{"compound": "gamma-bismuth triborate", "space_group": "P21/c", "method": "r2SCAN shifted to the HSE06 gap", "E_onset (direct absorption, α = 1/μm) [eV]": 5.24, "calculated absorption onset energy minus bandgap [eV]": 0.31, "E_onset (direct absorption, α = 10/μm) [eV]": 5.75, "α_dir(589 nm) [per μm]": 0.00, "ideal solar cell efficiency for a 0.5 μm thick absorber with direct absorption only [%]": 0.0}
{"compound": "C11H17Cl3O4", "space_group": "P21", "method": "r2SCAN+rVV10 shifted to the HSE06 gap", "E_onset (direct absorption, α = 1/μm) [eV]": 5.81, "calculated absorption onset energy minus bandgap [eV]": 0.08, "E_onset (direct absorption, α = 10/μm) [eV]": 7.38, "α_dir(589 nm) [per μm]": 0.00, "ideal solar cell efficiency for a 0.5 μm thick absorber with direct absorption only [%]": 0.0}
{"compound": "At2 Br1 Rb3", "space_group": "Immm", "method": "r2SCAN shifted to the HSE06 gap with spin–orbit coupling", "E_onset (direct absorption, α = 1/μm) [eV]": 3.40, "calculated absorption onset energy minus bandgap [eV]": 0.09, "E_onset (direct absorption, α = 10/μm) [eV]": 4.77, "α_dir(589 nm) [per μm]": 0.00, "ideal solar cell efficiency for a 0.5 μm thick absorber with direct absorption only [%]": 1.8}
{"compound": "Cl6 Ge1 Li2 Pb1", "space_group": "R3", "method": "r2SCAN+rVV10 shifted to the HSE06 gap", "E_onset (direct absorption, α = 1/μm) [eV]": 4.80, "calculated absorption onset energy minus bandgap [eV]": 0.12, "E_onset (direct absorption, α = 10/μm) [eV]": 4.83, "α_dir(589 nm) [per μm]": 0.00, "ideal solar cell efficiency for a 0.5 μm thick absorber with direct absorption only [%]": 0.0}
{"compound": "LiMn(SO4)(OH) (lithium manganese hydroxysulfate)", "space_group": "P21/c", "method": "r2SCAN+U shifted to the HSE06 gap", "E_onset (direct absorption, α = 1/μm) [eV]": 5.84, "calculated absorption onset energy minus bandgap [eV]": 0.54, "E_onset (direct absorption, α = 10/μm) [eV]": 8.11, "α_dir(589 nm) [per μm]": 0.00, "ideal solar cell efficiency for a 0.5 μm thick absorber with direct absorption only [%]": 0.0}
{"compound": "C19H14Cl2O2", "space_group": "P-1", "method": "r2SCAN+rVV10 shifted to the HSE06 gap", "E_onset (direct absorption, α = 1/μm) [eV]": 4.46, "calculated absorption onset energy minus bandgap [eV]": 0.01, "E_onset (direct absorption, α = 10/μm) [eV]": 4.56, "α_dir(589 nm) [per μm]": 0.00, "ideal solar cell efficiency for a 0.5 μm thick absorber with direct absorption only [%]": 0.0}
{"compound": "C18H13BrN2O2", "space_group": "Pc", "method": "r2SCAN+rVV10 shifted to the HSE06 gap", "E_onset (direct absorption, α = 1/μm) [eV]": 2.76, "calculated absorption onset energy minus bandgap [eV]": 0.10, "E_onset (direct absorption, α = 10/μm) [eV]": 2.85, "α_dir(589 nm) [per μm]": 0.00, "ideal solar cell efficiency for a 0.5 μm thick absorber with direct absorption only [%]": 7.3}
{"compound": "C15H16O2S2", "space_group": "P-1", "method": "r2SCAN+rVV10 shifted to the HSE06 gap", "E_onset (direct absorption, α = 1/μm) [eV]": 4.19, "calculated absorption onset energy minus bandgap [eV]": 0.06, "E_onset (direct absorption, α = 10/μm) [eV]": 4.24, "α_dir(589 nm) [per μm]": 0.00, "ideal solar cell efficiency for a 0.5 μm thick absorber with direct absorption only [%]": 0.0}